{"compound": "BaYP2O8", "space_group": "C2/m, No. 12", "method": "r2SCAN", "nearest-neighbour P–O distance [Å]": 1.52, "nearest-neighbour Y–O distance [Å]": 2.23, "nearest-neighbour Ba–O distance [Å]": 2.83}
{"compound": "NH4AgMoS4", "space_group": "I-4, No. 82", "method": "r²SCAN+rVV10", "nearest-neighbour N–H distance [Å]": 1.03, "nearest-neighbour Mo–S distance [Å]": 2.21, "nearest-neighbour Ag–S distance [Å]": 2.52}
{"compound": "Ir2RuLa4", "space_group": "C2/m, No. 12", "method": "r2SCAN", "nearest-neighbour La–Ru distance [Å]": 2.84, "Ir–Ir nearest-neighbor distance [Å]": 2.89}
{"compound": "AlGa3Ag4La2", "space_group": "P-4m2, No. 115", "method": "r2SCAN", "nearest-neighbour Ag–Ga distance [Å]": 2.56, "nearest-neighbour Ag–Al distance [Å]": 2.62, "nearest-neighbour La–Ga distance [Å]": 3.36}
{"compound": "ULiRbBr5", "space_group": "C2/c, No. 15", "method": "r²SCAN+U", "nearest-neighbour Li–Br distance [Å]": 2.53, "nearest-neighbour U–Br distance [Å]": 2.92, "nearest-neighbour Rb–Br distance [Å]": 3.42}
{"compound": "Fe3Ti2Ge", "space_group": "R-3m, No. 166", "method": "r2SCAN", "Fe–Fe nearest-neighbor distance [Å]": 2.41, "nearest-neighbour Fe–Ge distance [Å]": 2.44, "nearest-neighbour Ti–Fe distance [Å]": 2.82}
{"compound": "K2Ni(H2P2O7)2·2H2O", "space_group": "P-1", "method": "r²SCAN+U", "nearest-neighbour H–O distance [Å]": 0.98, "nearest-neighbour P–O distance [Å]": 1.50, "nearest-neighbour Ni–O distance [Å]": 2.06, "nearest-neighbour K–O distance [Å]": 2.76}
{"compound": "TaNbW6", "space_group": "Cmmm", "method": "r2SCAN", "W–W nearest-neighbor distance [Å]": 2.76, "nearest-neighbour Nb–W distance [Å]": 2.77, "nearest-neighbour Ta–W distance [Å]": 2.77}
{"compound": "RbPuCl5", "space_group": "C2/c", "method": "r²SCAN+rVV10", "nearest-neighbour Pu–Cl distance [Å]": 2.53, "nearest-neighbour Rb–Cl distance [Å]": 3.25}
{"compound": "ZrAu6In", "space_group": "Pmm2", "method": "r2SCAN", "Au–Au nearest-neighbor distance [Å]": 2.86, "nearest-neighbour Zr–Au distance [Å]": 2.90, "nearest-neighbour Au–In distance [Å]": 2.94}
{"compound": "C12H6N4", "space_group": "P21/c, No. 14", "method": "r²SCAN+rVV10", "nearest-neighbour C–H distance [Å]": 1.08, "nearest-neighbour C–N distance [Å]": 1.16}
{"compound": "Np2Cs2Se5", "space_group": "Cmce, No. 64", "method": "r²SCAN+rVV10", "nearest-neighbour Np–Se distance [Å]": 2.85, "nearest-neighbour Cs–Se distance [Å]": 3.56}
{"compound": "Mg3Ru2Ga3", "space_group": "P-62m", "method": "r2SCAN", "nearest-neighbour Ru–Ga distance [Å]": 2.61, "nearest-neighbour Mg–Ru distance [Å]": 2.73}
{"compound": "TbKRb2F6", "space_group": "P21/c, No. 14", "method": "r2SCAN", "nearest-neighbour Tb–F distance [Å]": 2.19, "nearest-neighbour K–F distance [Å]": 2.59, "nearest-neighbour Rb–F distance [Å]": 2.79}
{"compound": "Rh3Ni3Co", "space_group": "P63/m, No. 176", "method": "r2SCAN", "Ni–Ni nearest-neighbor distance [Å]": 2.49, "nearest-neighbour Ni–Rh distance [Å]": 2.53, "nearest-neighbour Co–Rh distance [Å]": 2.59}
{"compound": "Ru2MgSr3O9", "space_group": "P21/c, No. 14", "method": "r2SCAN", "nearest-neighbour Ru–O distance [Å]": 1.89, "nearest-neighbour Mg–O distance [Å]": 2.04, "nearest-neighbour Sr–O distance [Å]": 2.56}
{"compound": "CrMnB4", "space_group": "P6/mmm", "method": "r2SCAN", "B–B nearest-neighbor distance [Å]": 1.74, "nearest-neighbour Cr–B distance [Å]": 2.29, "nearest-neighbour Mn–B distance [Å]": 2.31}
{"compound": "Pu2KBr8", "space_group": "P-1, No. 2", "method": "r²SCAN+U", "nearest-neighbour Pu–Br distance [Å]": 2.73, "nearest-neighbour K–Br distance [Å]": 3.27}
{"compound": "Zn3Sr2Ge", "space_group": "Pmm2, No. 25", "method": "r2SCAN", "nearest-neighbour Zn–Ge distance [Å]": 2.50, "Zn–Zn nearest-neighbor distance [Å]": 2.55, "nearest-neighbour Sr–Zn distance [Å]": 3.35}
{"compound": "AuYb3O6", "space_group": "P-1, No. 2", "method": "r2SCAN", "nearest-neighbour Au–O distance [Å]": 1.99, "nearest-neighbour Yb–O distance [Å]": 2.18}
{"compound": "NaK2PO4", "space_group": "I-4, No. 82", "method": "r2SCAN", "nearest-neighbour P–O distance [Å]": 1.55, "nearest-neighbour Na–O distance [Å]": 2.23, "nearest-neighbour K–O distance [Å]": 2.61}
{"compound": "Al4PdIr3La2", "space_group": "P-4m2, No. 115", "method": "r2SCAN", "nearest-neighbour Ir–Al distance [Å]": 2.49, "nearest-neighbour Pd–Al distance [Å]": 2.49, "nearest-neighbour La–Ir distance [Å]": 3.26}
{"compound": "AcSeO4Cl", "space_group": "C2/m, No. 12", "method": "r2SCAN", "nearest-neighbour Se–O distance [Å]": 1.62, "nearest-neighbour Ac–O distance [Å]": 2.51, "nearest-neighbour Ac–Cl distance [Å]": 2.91}
{"compound": "PdIr3Ba2Sb4", "space_group": "P-4m2, No. 115", "method": "r2SCAN", "nearest-neighbour Ir–Sb distance [Å]": 2.67, "nearest-neighbour Pd–Sb distance [Å]": 2.71, "nearest-neighbour Ba–Ir distance [Å]": 3.52}
{"compound": "C17H13BrN4O2S", "space_group": "P-1, No. 2", "method": "r²SCAN+rVV10", "nearest-neighbour H–N distance [Å]": 1.01, "nearest-neighbour C–H distance [Å]": 1.08, "nearest-neighbour C–O distance [Å]": 1.22, "nearest-neighbour C–N distance [Å]": 1.31, "C–C nearest-neighbor distance [Å]": 1.38, "nearest-neighbour C–S distance [Å]": 1.73}
{"compound": "W2ZrB4", "space_group": "Immm, No. 71", "method": "r2SCAN", "B–B nearest-neighbor distance [Å]": 1.83, "nearest-neighbour W–B distance [Å]": 2.34, "nearest-neighbour Zr–B distance [Å]": 2.47}
{"compound": "Pd5CaP", "space_group": "P4/mmm, No. 123", "method": "r2SCAN", "nearest-neighbour Pd–P distance [Å]": 2.42, "nearest-neighbour Ca–Pd distance [Å]": 2.81}
{"compound": "KCu2(SO4)2(OH)·H2O", "space_group": "Cm, No. 8", "method": "r2SCAN", "nearest-neighbour H–O distance [Å]": 0.98, "nearest-neighbour S–O distance [Å]": 1.45, "nearest-neighbour Cu–O distance [Å]": 1.94, "nearest-neighbour K–O distance [Å]": 2.73}
{"compound": "Ir6Nb7", "space_group": "R-3m, No. 166", "method": "r2SCAN", "Ir–Ir nearest-neighbor distance [Å]": 2.59, "Nb–Nb nearest-neighbor distance [Å]": 2.60, "nearest-neighbour Nb–Ir distance [Å]": 2.61}
{"compound": "FeCoRhZn", "space_group": "F-43m", "method": "r2SCAN", "nearest-neighbour Co–Zn distance [Å]": 2.53, "nearest-neighbour Fe–Co distance [Å]": 2.53, "nearest-neighbour Fe–Rh distance [Å]": 2.53}
{"compound": "Rh5B4", "space_group": "P63/mmc, No. 194", "method": "r2SCAN", "nearest-neighbour Rh–B distance [Å]": 2.07}
{"compound": "HfCd", "space_group": "P4/nmm", "method": "r2SCAN", "Cd–Cd nearest-neighbor distance [Å]": 3.06, "Hf–Hf nearest-neighbor distance [Å]": 3.06}